Computed values

triclinic silicon dioxide [P$\bar{1}$], (010) facet, O-terminated, with Si beneath / r2SCAN / offset of occupied surface levels above the VB edge 3.65 eV / energy of the lowest unoccupied surface state below the CBM 1.61 eV / azimuthally averaged tensile surface stress -0.2 N/m
orthorhombic V$_{3}$SrO$_{7}$ [Pmmn], (001) facet, Sr-terminated, with 2 O, O and 2 V beneath / r2SCAN+U / offset of occupied surface levels above the VB edge 0.18 eV / energy of the lowest unoccupied surface state below the CBM 0.65 eV / azimuthally averaged tensile surface stress -0.1 N/m
X2-yttrium monosilicate [C2/c], (110) facet, SiO$_{2}$-terminated, with O beneath / r2SCAN / offset of occupied surface levels above the VB edge 0.46 eV / energy of the lowest unoccupied surface state below the CBM 0.53 eV / azimuthally averaged tensile surface stress 0.9 N/m
CaGaO(BO3) [Ccc2], (110) surface, ending in Ca over O and B / r2SCAN / offset of occupied surface levels above the VB edge 0.30 eV / azimuthally averaged tensile surface stress 0.1 N/m
huebnerite manganese(II) tungstate, (110) facet, O-terminated, with O beneath / r2SCAN+U / offset of occupied surface levels above the VB edge 0.16 eV / azimuthally averaged tensile surface stress 1.9 N/m
tetragonal indium sulphide, (112) facet, terminated by a half layer of InS$_{2}$, with InS$_{2}$ and S beneath / r2SCAN / offset of occupied surface levels above the VB edge 0.22 eV / azimuthally averaged tensile surface stress 0.9 N/m
double perovskite strontium copper tungstate, (112) facet, terminated by a half layer of O, with O beneath / r2SCAN / offset of occupied surface levels above the VB edge 0.28 eV / energy of the lowest unoccupied surface state below the CBM 0.50 eV / azimuthally averaged tensile surface stress -0.2 N/m
triclinic TiHf$_{3}$O$_{8}$ [P$\bar{1}$], (10$\bar{2}$) facet, terminated by 5 O, with Hf$_{2}$O beneath / r2SCAN / offset of occupied surface levels above the VB edge 0.34 eV / azimuthally averaged tensile surface stress 0.6 N/m
hexagonal strontium nickelate [P6$_{3}$mc], (11$\bar{2}$0) facet, O-terminated, with SrNiO beneath / r2SCAN+U / offset of occupied surface levels above the VB edge 0.55 eV / azimuthally averaged tensile surface stress -1.1 N/m
orthorhombic Ga$_{4}$Bi$_{2}$O$_{9}$ [Pbam], (010) facet, terminated by Bi (out of BiGa), with 2 O, Ga (out of BiGa), O, O, Ga$_{2}$O, O, O, BiGa, 2 O, 2 O, BiGa and O beneath / r2SCAN / offset of occupied surface levels above the VB edge 0.35 eV / azimuthally averaged tensile surface stress 1.4 N/m
triclinic KPrS$_{2}$O$_{8}$ [P$\bar{1}$], (001) facet, O-terminated, with SO and O beneath / r2SCAN (remark: 4f levels left out) / offset of occupied surface levels above the VB edge 0.67 eV / azimuthally averaged tensile surface stress 0.1 N/m
SrVO2(PO4) [P21/c], (010) surface, ending in O over Sr, O and O / r2SCAN / offset of occupied surface levels above the VB edge 0.45 eV / azimuthally averaged tensile surface stress 0.4 N/m
monoclinic Ce$_{3}$Si$_{2}$S$_{8}$Br [C2/c], (20$\bar{1}$) facet, S-terminated, with S, S and S beneath / r2SCAN / offset of occupied surface levels above the VB edge 0.20 eV / energy of the lowest unoccupied surface state below the CBM 0.19 eV / azimuthally averaged tensile surface stress 0.8 N/m
tetragonal In$_{4}$GeSb$_{2}$Te [I$\bar{4}$2m], (110) facet, terminated by a half layer of Sb, with In beneath / r2SCAN+rVV10 / offset of occupied surface levels above the VB edge 0.17 eV / azimuthally averaged tensile surface stress 0.3 N/m
beta-lithium gallium oxide, (010) facet, LiGaO$_{2}$-terminated, with LiGaO$_{2}$ beneath / r2SCAN / offset of occupied surface levels above the VB edge 0.60 eV / azimuthally averaged tensile surface stress -0.6 N/m
Cd4Te3Se [P-43m], (210) surface, ending in half a plane of TeSe over Cd / r2SCAN+rVV10 / offset of occupied surface levels above the VB edge 0.79 eV / azimuthally averaged tensile surface stress 0.2 N/m